The Sn(Hf)–Al(Hf) center in monoclinic HfO2 (P2_1/c) (most stable geometry for each charge state) was studied in DFT-r2SCAN (remark: not checked against measurements), where its relaxation volume at charge -3, Fermi level at the top of the valence band equals 14.1 Å³, its ΔV_rel (q = -3, E_F = E_C) equals 11.5 Å³, its ∂E^f/∂ε_biax, (001) plane, tensile ε > 0, q = -3, E_F = VBM equals -152 meV/% and its strain derivative of the defect formation energy under uniaxial tension along [100], charge state -3, Fermi level at the VBM equals -212 meV/%.

Co diffusion by exchange with a vacancy in Al3Ni2 (P-3m1) (occupying the Ni lattice site, associated with a missing Ni atom) was studied in PBEsol on r2SCAN geometries (remark: not checked against measurements), where its solute–vacancy binding enthalpy at 0 K (positive when the pair is bound) equals 0.03 eV.

An O atom (bonded to 1 In, 1 Ga and 1 Zn; 3.23 Å from the defect) at interstitial H (charge +1; as a hydroxyl; nearest metals Ga at 2.4 Å, Ga at 2.8 Å, Ga at 2.8 Å, Zn at 2.8 Å and Ga at 2.9 Å) in amorphous In-Ga-Zn oxide (In:Ga:Zn = 1:2:1) was studied in HSE06 on r2SCAN geometries (remark: such values missed their lab check; a learned potential made the glass; includes a lasting rearrangement of the glass), where its ¹⁷O quadrupole coupling constant (C_Q) equals 5.65 MHz.

The Se(Si)–In(Si) center in diamond cubic Si (Fd-3m) (charge 0, spin 1/2, about C3v symmetry, nucleus: In with 3 Si at 2.51 Å and 1 Se at 2.74 Å, part of the defect, 4.12 Å from the atom with the most spin) was studied in PBEsol on HSE06 geometries (remark: probably depends on the cell's size; the isotropic part lacks core polarization), where its indium-115 isotropic HFC constant equals 17.8 MHz and its b(¹¹⁵In) (A∥ = a + 2b) equals 6.71 MHz.

Mo solute substituting for Ta at the 71° mixed dislocation with Burgers vector 1/2⟨111⟩ in Ta (Im-3m) (dislocation with b = 1/2⟨111⟩ lying along ⟨111⟩ in the (110) slip plane, defect–image distance 8.5 Å along the line) was studied in r2SCAN on PBEsol geometries (remark: this method missed its lab check), where its dislocation binding energy E_b (E_b > 0 means attraction) equals 0.13 eV.

Within HSE06 on r2SCAN geometries, a Zn atom (bonded to 4 O; 3.39 Å from the defect) at an O vacancy with one H 2.7 Å away (charge -1; as H on metal; the missing O was bonded to 1 In, 1 Ga and 1 Zn; the metals nearest to the vacant site are Zn at 1.8 Å, In at 1.8 Å, In at 2.8 Å, In at 2.9 Å and Ga at 3.1 Å) in a-In–Ga–Zn–O with cation ratio In:Ga:Zn = 4:2:3 (remark: such values missed their lab check; a learned potential made the glass; metals trap two of the electrons, and in HSE06 such forms are almost never as stable as charge +1) is found to have a zinc-67 quadrupolar coupling C_Q of 18.4 MHz.

Within DFT-r2SCAN, Cr(Ge) in argutite (GeO2) (μ_tot(q = 0) = 2 μB, μ_tot(q = -1) = 3 μB) (remark: such barriers missed their lab check, and real ones can be far lower) is found to have a classical electron-capture energy barrier from the crossing of the configuration-coordinate curves, initial charge 0 of 0.11 eV, a non-radiative electron-capture barrier by Marcus theory, starting from charge state 0 of 0.12 eV and a Marcus-theory energy barrier to hole capture, initial charge -1 of 0.04 eV.

An ordered alloy formed by replacing 1 out of every 8 As atoms with Bi in GaAs (F-43m) (charge-neutral Ga8As7Bi cell with F-43m symmetry, sheared on the (111) plane in the [11-2] direction, remaining stresses relaxed to zero) was studied in DFT-r2SCAN (remark: not checked against measurements; earlier instabilities weren't tested), where its ideal shear strength (ISS) taken as the first peak in true stress equals 5.16 GPa, its engineering shear strain γ at the ideal shear strength equals 28 % and its relative change in ideal shear strength τ_max vs. the pure host equals -18.7 %.

A C atom (in C5H4; bonded to H and 2 C, and to Rh of the surface; one of 4 alike) of the adsorbed product of the step C5H5* → C5H4* + H* (earlier: Cp is adsorbed alone) on bare Rh(111) (coverage 1.01 per nm²) was studied in r2SCAN on r2SCAN+rVV10 geometries (remark: the product may have lower forms), where its initial-state Bader charge of C (no core hole) equals -0.09 e, its atoms-in-molecules (AIM) charge on C with the core vacancy present and its charge counted equals -1.13 e, its adsorbate's uptake of Bader electrons in response to core ionisation (overstates the charge transfer) equals 0.89 and its full span of initial-state C 1s XPS shifts within the set of like atoms (highest − lowest) equals 0.27 eV.

Within RPBE on rescaled r2SCAN geometries (VASP), Y substituting for Au at the (111) coherent twin boundary in Au (Fm-3m) (relative to the bulk site) (remark: not checked against measurements) is found to have a segregation energy in a hexagonally stacked layer 0.0 Å from the fault centre of -0.010 eV and a site energy at 2.4 Å from the fault center (cubic stacking) of -0.022 eV.

A C atom (bonded to 3 H and C; one of 8 alike) of intact adsorbed Ti(OiPr)4 on amorphous Al2O3 with 7.2 OH groups/nm² (surface coverage 0.45 nm⁻²) was studied in r2SCAN on r2SCAN+rVV10 geometries (remark: one small patch, and a learned potential made the glass; the surface is metastable, as it has a lower form; a bond of the surface opens), where its initial-state Bader charge of C (no core hole) equals 0.07 e, its atoms-in-molecules (AIM) charge on C with the core vacancy present and its charge counted equals -1.10 e, its adsorbate's uptake of Bader electrons in response to core ionisation (overstates the charge transfer) equals 0.08 and its full span of initial-state C 1s XPS shifts within the set of like atoms (highest − lowest) equals 0.61 eV.

Y/Pd(100) (single adatom) was studied in DFT-PBEsol, where its energy change for site exchange with a surface atom equals -0.288 eV.

The band of the W-C stretch of C bonded to O, Ru and W (mixed with the skeletal bend at C bonded to O and W; skeletal bend at W bonded to four C and four Ru; 2 modes per cell) at the reacting site after the step W(CO)5* → W(CO)4* + CO* (earlier: W(CO)6 dissociates at its bond to CO) on clean (0001) surface of ruthenium (cell covering 1.0 square nanometres) was studied in r2SCAN+rVV10 (remark: such values missed their lab check in r2SCAN+rVV10; the product may have lower forms), where its intensity-weighted band centre (harmonic) equals 475 cm^-1.

Within HSE06 + one-dimensional multiphonon theory, the Mg(Ga)–Be(Ga) center in α-GaN (μ_tot(q = -1) = 1 μB, μ_tot(q = -2) = 0 μB) (remark: the pair isn't bound at some charges; from an extrapolated curve; near or past the s-wave limit, so it only shows fast capture; such values missed their lab check badly, and real capture can be far faster) is found to have a hole capture cross-section σ_p at 300 K via direct multiphonon emission, defect charge q = -2 before capture of 2.1e-13 cm², a hole capture cross-section σ_p at 150 K via direct multiphonon emission, defect charge q = -2 before capture of 3.2e-13 cm², a hole capture cross-section σ_p at 450 K via direct multiphonon emission, defect charge q = -2 before capture of 2e-13 cm², a direct multiphonon rate coefficient for hole capture at T = 300 K into the defect with initial charge q = -2 of 2.1e-06 cm³/s and an activation energy of the hole capture cross section near 300 K for charge state -2 of -0.01 eV.

Within rev-vdW-DF2, Hf(NH2)I3* dissociation into HfI3* and NH2* on the Hf/N-terminated HfN(100) surface is found to have a TS Hf···N distance (bond cleavage) of 3.21 Å, an imaginary frequency of the transition state (magnitude, rigid slab) of 133 cm^-1, a q_ads(TS), net Bader charge of -1.08 e and a zero-point energy correction to the forward activation energy of -0.02 eV.

Within rev-vdW-DF2, the band of the Si-O stretch of O bonded to Si and W (mixed with the W-O stretch of O bonded to Si and W; one mode per cell) at the reacting site after the step O-SiMe3* + WF6 → O-WF5* + SiMe3F (earlier: SiMe3(NMe2) binds at O-H and loses NMe2 as HNMe2) on α-cristobalite SiO2(101) with 4.9 single silanols per nm² (1.6 nm² cell) (remark: the product may have lower forms) is found to have a mean bond distance of the stretching bonds of 1.673 Å.